- interstitial Ga near the interface of amorphous HfO2 on amorphous In3GaZn2O8, 0.0 Å into the amorphous In3GaZn2O8 from interface 2, bonded to 4 O at charge +3, bonded to 1 Ga + 3 O at charge +1: HSE06 (remark: one site in one model) M_tot (spin) for charge state +2 1 Bohr magnetons, nearest-neighbour distance of the Ga atom (Ga–O), q = +2 1.866 angstrom, Q(Ga) from IAO analysis, charge state +2 0.69 e, highest Hirshfeld atomic spin density, on Ga, q = +2 0.39 Bohr magnetons
- GeF3-NHGe(OH)3 + H3O⁺ acid hydrolysis reaction (aq, Ge–N cleavage, cluster model of oxidized Ge nitride surface), 3 extra explicit H2O, [etchant] = 1 M, associative pathway: PBE0-D3(BJ)/SMD//B3LYP-D4 (remark: this method missed its lab check; in ωB97M-V/SMD it lies below a neighboring minimum, so is no barrier from that side; probably too high, as the hydronium must stay beside the bond) Gibbs free energy change at 25 °C from the separated reactants to transition state 1 (Ge-O bond-forming step) 26.9 kJ mol⁻¹, Gibbs free energy of TS3 (H transfer) relative to the separated reactants at 25 °C -4.6 kJ mol⁻¹
- Rh(CH2CHCH2)(CO)2 adsorbed on Rh(111) precovered with 6.0 NH per nm², 1.01 nm² cell: rev-vdW-DF2 (remark: this method missed its lab check on clean surfaces; the layer rearranges into a higher form than its reference, and a lower one may exist) energy of adsorption (negative = exothermic) -2.38 eV, weakening of adsorption relative to the clean surface (positive if weaker) 0.89 eV
- monoclinic ZrO2 (P2_1/c), Se-for-O substitution, O site with 3 Zr ligands, mean bond length 2.09 Å, net spin moment 0 μB when the charge is +4 and 1 μB when it is +3, metastable geometry at charge +4: HISS + one-dimensional multiphonon theory with HSE06 coupling (remark: it has rearranged away from the named sites; one charge is never the lowest (negative U); the host also self-traps holes; the repulsion is overstated; such values missed their lab check badly, and real capture can be far faster) σ_p(T = 300 K) for direct multiphonon capture of a hole at a defect of charge +3 6.9e-22 cm²
- entrance-channel complex of the gas-phase In(CH3)2(NH2) + NH3 → In(CH3)(NH2)2 + CH4 protolysis, singlet spin state: ωB97X-D3(BJ) r(H–C) for the bond made in the reaction 3.48 angstrom, Mayer bond order of the new H–C bond made by the reaction 0.00
- clean (10-10) surface of GaN, surface Ga atom (bonded to H and 3 N; 0.1 Å above the adsorbate-free surface's top heavy atom) beside reacted SiH3(NiPr2) (split into C6H16NSi (on Ga and N) and H (on Ga)), adsorbate coverage of 1.01 per nm²: HSE06 ΔSCF on r2SCAN+rVV10 geometries (remark: its lab check passed, but had no case like this; other products may be lower) ΔBE(Ga 2p3/2) vs. the substrate peak 0.47 eV
- amorphous In-Ga-Zn oxide (In:Ga:Zn = 2:1:1), H atom (of a hydroxyl; nearest O at 0.966 and 2.12 Å; its O has In at 2.12 Å (which has 6 O), In at 2.12 Å (6 O)) at interstitial H (charge +1; as a hydroxyl; nearest metals In at 2.5 Å, In at 2.5 Å, Ga at 2.5 Å, Ga at 2.5 Å and In at 2.9 Å): r2SCAN (remark: such values missed their lab check, which had only other elements; a learned potential made the glass) electric quadrupole coupling constant C_Q of the ²H nucleus 0.294 MHz, asymmetry η_Q of the quadrupole coupling tensor 0.03
- decomposition of surface-bound CH3CH(CH3)OH to surface-bound CH3CH(CH2)OH and H on Mo(110) with 5.3 coadsorbed I atoms per nm², in-plane cell area 1.12 nm²: harmonic transition-state theory on r2SCAN+rVV10//rev-vdW-DF2 (remark: the same calculation in rev-vdW-DF2 missed its lab check on clean surfaces' barriers; the barrier may be too high, as the path starts above the reactants' lowest state; may be too fast, as any rise to the separated fragments isn't counted) decadic logarithm of the forward rate coefficient in s⁻¹ at 200 °C 0.9, decadic logarithm of the forward rate coefficient in s⁻¹ at 300 °C 2.9, decadic logarithm of the forward rate coefficient in s⁻¹ at 400 °C 4.3, log10 of the reactive sticking coefficient at 300 °C, neglecting site blocking by the layer -6.8
- AlN(10-10) with one OH on each surface Al atom and one H on each surface N atom, Br atom (no bond to the surface; accepting 2 H bonds from N, accepting 2 H bonds from O) of reacted HBr (split into Br (with no bond to the surface) and H (on O)), adsorbate coverage of 1.08 per nm²: PBEsol ΔSCF on r2SCAN+rVV10 geometries (remark: not checked against measurements; the surface is metastable, as it has a lower form; other products may be lower) Br 3d5/2 BE shift (reference: Br attached to H in HBr vapor) -4.37 eV
- reconstructed variant of F-bearing amorphous Al2O3, one impact of a neutral 35 eV Ar atom, impact along the surface normal, aimed at 0.1 Å from the centre of the broadest gap between the top-lying atoms, b = 0.39 Å relative to Al 1.4 Å below the top and b = 1.55 Å relative to O 0.9 Å below the top, slab at 0 K, depths from the host's highest atom, sign negative above it: r2SCAN molecular dynamics (remark: one trajectory, not a mean; a learned potential made the glass) ΔPE at 64.6 fs 19.05 eV, ΔPE at 107 fs 19.37 eV, ΔPE at 147.3 fs 17.46 eV, ΔPE at 168.3 fs 16.21 eV, ΔPE at 207.4 fs 14.84 eV, ΔPE at 248.7 fs 13.19 eV
- gas-phase ligand-exchange reaction InHCl2 + BH3 → InH2Cl + BH2Cl: ωB97X-D3(BJ) r(In–H) for the bond formed in the first product 1.70 angstrom, BO_Mayer(In–H) of the new bond in product 1 0.95, charge on In in the first product from Hirshfeld population analysis 0.55 e
- the reaction CCHCHCHCHC* → CCHCHCHCC* + H* on Ir(111) precovered with 3.9 N per nm², 1.03 nm² cell: harmonic transition-state theory on rev-vdW-DF2 (remark: this method missed its lab check on clean surfaces' barriers) log10 of the reverse rate constant in s⁻¹ at 300 °C, per site at unit coverages 3.4